Simulation summary

r²SCAN+rVV10 gives KHgRuCl6 [P312] a computed bandgap energy of 0.43 eV.
hybrid DFT (HSE06) gives RuIr2 [I4/mmm] a computed bandgap energy of 0.00 eV.
DFT (r2SCAN) gives TaNbZn [Cmmm] a computed bandgap energy of 0.00 eV.
hybrid DFT (HSE06) predicts that NaSrCrO4 [P21/m] has a computed bandgap energy of 2.49 eV.